Formula	Case	Functional	Remark	⁷¹Ga nuclear quadrupole coupling constant C_Q (largest absolute value, 31 sites with Ga in that position) [MHz]	Site-to-site variation (1σ) in the magnitude of the ⁷¹Ga nuclear quadrupole coupling constant C_Q among 31 gallium sites [MHz]
amorphous In-Ga-Zn oxide (In:Ga:Zn = 1:3:6)	metal with a share of the trapped electrons at an O vacancy (charge 0)	HSE06 on r2SCAN geometries	such values missed their lab check; a learned potential made the glass; some sites may ionize in a larger cell; some sites include a lasting rearrangement of the glass	58.2	9.8